Simulation summary

Crystal, Space group, Theory, Result
Ba1 Ir1 Rh1 Sn2, P4/nmm, SevenNet-l3i5 (machine-learned potential), C44 18.11 GPa; ν (Hill average) 0.404; longitudinal wave speed cL in a polycrystal 3.445 km/s; polycrystalline transverse sound velocity 1.381 km/s; Debye temperature from elastic constants 161.6 K
Au9 Mn1 Nb2, P4/mmm, PET-OMat-S (machine-learned potential), C44 23.75 GPa; ν (Hill average) 0.436; longitudinal wave speed cL in a polycrystal 3.200 km/s; polycrystalline transverse sound velocity 1.079 km/s; Debye temperature from elastic constants 139.5 K
In2GaPSb2, I-4m2, DFT (LDA), C44 37.29 GPa; ν (Hill average) 0.279; empirically estimated Vickers hardness 4.387 GPa; longitudinal wave speed cL in a polycrystal 4.138 km/s; polycrystalline transverse sound velocity 2.290 km/s; Debye temperature from elastic constants 248.2 K
B6 Bi3 P1 Sb2, P3m1, DFT-r2SCAN, C44 72.26 GPa; ν (Hill average) 0.179; longitudinal wave speed cL in a polycrystal 5.247 km/s; polycrystalline transverse sound velocity 3.281 km/s; Debye temperature from elastic constants 408.5 K